Computed values

Fe1 Ni1 (11-20) surface (space group P-6m2, no. 187), 7.4 Å thick film | DFT-PBE (remark: doubtful: it includes the strain energy of another functional's geometry) | γ_surf 2.45 J m-2
Ta2AsP (space group Imm2), (010) surface, 6.8 Å film | DFT-PBE | γ_surf 2.42 J m-2
YSc2In2N5 (space group Imm2), (010) surface, 9.4 Å film | PET-OMAD-S+D3(BJ) (machine-learned potential) | γ_surf 1.54 J m-2
CoAgSi4 (space group R-3m), (11-20) surface, 7.6 Å film | DFT-PBE (remark: doubtful: it includes the strain energy of another functional's geometry) | γ_surf 0.94 J m-2